Calculated properties

Task: estimate the HISS result for Hf₄Zr₂TiCrN₄ (space group Imm2, orthorhombic) (remark: doubtful: the cell and its end members may not have kept one structure).
Answer: alloy formation enthalpy from the Amm2 parent compounds Hf₂ZrTiN₂ and Hf₂ZrCrN₂ -0.257 meV/atom